DFT results

When the (10-10) surface of Nb2AlC MAX phase (P63/mmc) (13.5 Å film) is calculated with DFT-PBE, the WF is 3.99 eV.